crystal	case	functional	remark	result
a-Ga-Zn-O (cation ratio Ga:Zn = 5:1)	Ga atom (bonded to 4 O; 3.94 Å from the defect) at interstitial H (charge -1; as a hydroxyl; nearest metals Zn at 2.4 Å, Ga at 2.4 Å, Ga at 2.9 Å, Ga at 3.1 Å and Ga at 3.6 Å)	LAK on r2SCAN geometries	such values missed their lab check; a learned potential made the glass; metals trap two of the electrons, and in HSE06 such forms are almost never as stable as charge +1; includes a lasting rearrangement of the glass	quadrupole coupling C_Q of ⁷¹Ga -16.7 MHz
InGaZnO₄ in a low-density amorphous state at 4.75 g/cm³	Ga atom (bonded to 4 O; 3.76 Å from the defect) at an O vacancy holding one H (charge -1; as H on metal; the missing O was bonded to 2 In and 1 Ga; nearest metals Ga at 1.7 Å, In at 1.9 Å, Ga at 3.3 Å, Zn at 3.6 Å and In at 3.7 Å)	r²SCAN	such values missed their lab check; a learned potential made the glass; it may ionize in a larger cell; metals trap two of the electrons, and in HSE06 such forms are almost never as stable as charge +1	quadrupole coupling C_Q of ⁷¹Ga -27.6 MHz; field-gradient asymmetry η 0.66
amorphous indium gallium zinc oxide with an atomic ratio of In:Ga:Zn = 2:2:1	Ga atom (bonded to 4 O; 3.96 Å from the defect) at interstitial H (charge +1; as a hydroxyl; nearest metals Ga at 2.3 Å, Ga at 2.3 Å, Zn at 2.4 Å, Zn at 2.5 Å and In at 2.6 Å)	HSE06 on r2SCAN geometries	such values missed their lab check; a learned potential made the glass; includes a lasting rearrangement of the glass	quadrupole coupling C_Q of ⁷¹Ga -15.6 MHz
a-Ga-Zn-O (cation ratio Ga:Zn = 1:1)	Ga atom (bonded to 4 O at 1.88 to 1.89 Å), defect-free, quenched sample 1	r²SCAN	such values missed their lab check; a learned potential made the glass	quadrupole coupling C_Q of ⁷¹Ga 12.7 MHz; field-gradient asymmetry η 0.81
amorphous indium gallium zinc oxide with an atomic ratio of In:Ga:Zn = 2:3:1	Ga atom (neighbours O at 1.84, 1.84, 1.86 and 1.87 Å; nearest metal Ga at 2.91 Å; 2.25 Å from the defect) at an O vacancy (charge +2; the missing O was bonded to 1 In and 2 Ga; nearest metals Ga at 2.2 Å, In at 2.3 Å, Ga at 2.4 Å, Ga at 3.4 Å and Zn at 3.5 Å)	LAK on r2SCAN geometries	such values missed their lab check; a learned potential made the glass	quadrupole coupling C_Q of ⁷¹Ga 24.7 MHz; field-gradient asymmetry η 0.42
amorphous indium gallium zinc oxide with an atomic ratio of In:Ga:Zn = 2:1:2	Ga atom (bonded to 4 O; 2.34 Å from the defect) at an O vacancy (charge +2; the missing O was bonded to 2 Ga and 1 Zn; nearest metals Zn at 2.1 Å, Ga at 2.3 Å, Ga at 2.8 Å, Zn at 3.1 Å and In at 3.1 Å)	LAK on r2SCAN geometries	such values missed their lab check; a learned potential made the glass	quadrupole coupling C_Q of ⁷¹Ga 20.9 MHz
amorphous indium gallium zinc oxide with an atomic ratio of In:Ga:Zn = 1:2:1	Ga atom (bonded to 4 O; to 5 O without the defect; 2.31 Å from the defect) at an O vacancy holding one H (charge +1; as H on metal; the missing O was bonded to 3 Ga; nearest metals Ga at 1.9 Å, Ga at 2.3 Å, Ga at 2.3 Å, Zn at 2.5 Å and Ga at 3.4 Å)	HSE06 on r2SCAN geometries	such values missed their lab check; a learned potential made the glass	quadrupole coupling C_Q of ⁷¹Ga -21.1 MHz
amorphous In-Ga-Zn oxide (In:Ga:Zn = 1:1:2)	Ga atom (bonded to 4 O; 2.60 Å from the defect) at interstitial H (charge -1; as H on metal; nearest metals Zn at 1.7 Å, In at 2.1 Å, Zn at 2.3 Å, Ga at 2.6 Å and In at 3.2 Å)	LAK on r2SCAN geometries	such values missed their lab check; a learned potential made the glass; usually not the lowest form at this charge	quadrupole coupling C_Q of ⁷¹Ga -12.5 MHz
Ga₂O₃ in the amorphous phase	Ga atom (bonded to 5 O; to 4 O without the defect; 3.20 Å from the defect) at an O vacancy holding one H (charge +1; as H on metal; the missing O was bonded to 3 Ga; nearest metals Ga at 1.7 Å, Ga at 1.9 Å, Ga at 2.1 Å, Ga at 3.3 Å and Ga at 3.4 Å)	LAK on r2SCAN geometries	such values missed their lab check; a learned potential made the glass	quadrupole coupling C_Q of ⁷¹Ga -6.2 MHz
a-In-Ga-O (cation ratio In:Ga = 1:5)	Ga atom (bonded to 4 O at 1.85 Å), defect-free, quenched sample 2	HSE06 on r2SCAN geometries	such values missed their lab check; a learned potential made the glass	quadrupole coupling C_Q of ⁷¹Ga 17.4 MHz
amorphous indium gallium zinc oxide with an atomic ratio of In:Ga:Zn = 1:3:2	Ga atom (bonded to 4 O and 1 H; to 4 O without the defect; 1.80 Å from the defect) at interstitial H (charge -1; as H on metal; nearest metals Zn at 1.6 Å, Ga at 1.8 Å, Zn at 2.8 Å, Zn at 2.9 Å and Ga at 2.9 Å)	r²SCAN	such values missed their lab check; a learned potential made the glass; usually not the lowest form at this charge	quadrupole coupling C_Q of ⁷¹Ga -13.6 MHz; field-gradient asymmetry η 0.30
amorphous In-Ga-Zn oxide (In:Ga:Zn = 4:2:3)	Ga atom (neighbours O at 1.81, 1.84 and 1.85 Å; H at 1.63 Å; nearest metal Zn at 2.79 Å; 1.63 Å from the defect) at an O vacancy holding one H (charge +1; as H on metal; the missing O was bonded to 1 In, 1 Ga and 1 Zn; nearest metals Ga at 1.8 Å, In at 2.1 Å, Zn at 2.4 Å, In at 3.2 Å and Zn at 3.3 Å)	HSE06 on r2SCAN geometries	such values missed their lab check; a learned potential made the glass	quadrupole coupling C_Q of ⁷¹Ga -12.0 MHz; field-gradient asymmetry η 0.35